Relaxed structures from a DFT study of these cases:
- cleavage on the (100) plane of CoSi (P213); B20 structure
- the (100) surface of CoSi (P213); B20 structure, cut between atomic planes 1.28 Å apart, with Co and Si outermost on both sides

They can include metastable forms, forms that only their symmetry keeps from distorting, and reference structures, such as a clean host or a free molecule. Many lattices were held, and may come from another functional. Learned potentials proposed many of the starting structures, and made any amorphous part.

A slab (16 Co and 16 Si atoms), relaxed in r2SCAN with the first 8 atoms held:
32
Lattice="4.3804 0 0 0 4.3804 0 0 0 28.7" pbc="T T F"
Co 2.829 0.638 12.821
Si 3.695 2.875 12.867
Si 0.685 0.685 13.687
Co 1.552 2.829 13.734
Co 3.742 3.742 15.011
Si 2.875 1.505 15.057
Co 0.638 1.552 15.924
Si 1.505 3.695 15.878
Si 2.894 1.605 6.349
Co 3.701 3.783 6.381
Si 1.506 3.724 6.971
Co 0.668 1.57 7.172
Co 2.817 0.663 8.459
Si 3.695 2.89 8.479
Si 0.68 0.683 9.289
Co 1.559 2.832 9.339
Co 3.739 3.743 10.63
Si 2.873 1.51 10.679
Co 0.637 1.554 11.54
Si 1.504 3.697 11.49
Co 2.827 0.637 17.205
Si 3.694 2.873 17.254
Si 0.683 0.68 18.066
Co 1.548 2.828 18.115
Co 3.749 3.739 19.406
Si 2.871 1.507 19.455
Co 0.626 1.527 20.286
Si 1.505 3.681 20.266
Co 2.858 0.62 21.573
Si 3.696 2.846 21.774
Si 0.704 0.585 22.396
Co 1.51 2.788 22.364

A slab (16 Co and 16 Si atoms, net moment 3.3 μB), relaxed in r2SCAN with the first 8 atoms held:
32
Lattice="4.3804 0 0 0 4.3804 0 0 0 28.7" pbc="T T F"
Co 2.829 0.639 12.82
Si 3.695 2.875 12.867
Si 0.685 0.685 13.687
Co 1.552 2.829 13.734
Co 3.742 3.742 15.011
Si 2.875 1.505 15.057
Co 0.638 1.552 15.924
Si 1.505 3.696 15.877
Si 2.908 1.603 6.307
Co 3.74 3.804 6.339
Si 1.548 3.731 6.912
Co 0.679 1.589 7.195
Co 2.816 0.651 8.454
Si 3.707 2.889 8.467
Si 0.688 0.682 9.285
Co 1.588 2.822 9.345
Co 3.738 3.749 10.614
Si 2.875 1.507 10.688
Co 0.635 1.555 11.537
Si 1.501 3.699 11.496
Co 2.826 0.636 17.207
Si 3.691 2.872 17.249
Si 0.685 0.683 18.056
Co 1.548 2.822 18.13
Co 3.778 3.749 19.399
Si 2.878 1.509 19.459
Co 0.626 1.539 20.291
Si 1.517 3.682 20.277
Co 2.869 0.601 21.549
Si 3.738 2.84 21.832
Si 0.718 0.587 22.437
Co 1.55 2.767 22.405
